r²SCAN ΔSCF on r²SCAN+rVV10 geometries run on (0001)-oriented crystalline SiO2 (α-quartz) with 9.7 geminal surface hydroxyls per nm², C atom (in C12H33HfN4; bonded to 3 H and C; C-C 1.53 Å; one of 3 alike) of reacted Hf(NEtMe)4 (turned into C12H33HfN4 (with H from the slab, on O)), adsorbate coverage of 0.70 per nm² (remark: not checked against measurements; other products may be lower) finished: C 1s binding energy shift relative to C bonded to 3 H and one C in gas-phase Hf(NEtMe)4 = -0.07 eV, initial-state part of the C 1s shift (relative to C bonded to 3 H and C in gaseous Hf(NEtMe)4) = 0.51 eV, final-state (screening) part of the C 1s shift (relative to C bonded to 3 H and C in gaseous Hf(NEtMe)4) = -0.58 eV
PBEsol ΔSCF on r²SCAN+rVV10 geometries run on hydroxylated monoclinic ZrO2(-111), with 4.5 bridging OH per nm², C atom (in C6H17N2OZr; bonded to 3 H and C; one of 2 alike) of the adsorbed product of the step O-Zr(NEtMe)3* + H2O → O-Zr(NEtMe)2(OH)* + HNEtMe (earlier: Zr(NEtMe)4 binds at O-H and loses NEtMe as HNEtMe), coverage 0.75 per nm² (remark: not checked against measurements; the product may have lower forms) finished: core-level C 1s binding-energy shift (relative to C bonded to 3 H and C in gaseous Zr(NEtMe)4) = -0.33 eV
r²SCAN ΔSCF on r²SCAN+rVV10 geometries run on pristine Ru(0001), C atom (in C14H16Ru; bonded to 2 C and Ru, and to 2 Ru of the surface) of reacted Ru(EtCp)2 (split into C14H16Ru (on Ru) and 2 × H (on Ru)), adsorbate coverage of 0.99 per nm² (remark: not checked against measurements; other products may be lower) finished: E_B(C 1s) + Φ(adsorbate-free surface) − E_B(C 1s of C bonded to H, 2 C and Ru in gaseous Ru(EtCp)2, heavy neighbors at 1.43, 1.43 and 2.18 Å) = -0.57 eV, initial-state part of the C 1s shift (relative to C bonded to H, 2 C and Ru in gaseous Ru(EtCp)2, 1.43, 1.43 and 2.18 Å from its heavy neighbours, after adding the adsorbate-free surface's work function) = 2.06 eV, final-state (screening) part of the C 1s shift (relative to C bonded to H, 2 C and Ru in gaseous Ru(EtCp)2, 1.43, 1.43 and 2.18 Å from its heavy neighbours, after adding the adsorbate-free surface's work function) = -2.63 eV
RPBE ΔSCF on r²SCAN+rVV10 geometries run on pristine Rh(111), C atom (bonded to 3 H and N; one of 8 alike) of intact adsorbed Hf(NMe2)4, adsorbate coverage of 1.01 per nm² (remark: not checked against measurements) finished: C 1s core-level shift relative to C bonded to 3 H and N in gas-phase Hf(NMe2)4 (adsorbate-free surface's work function added) = -0.46 eV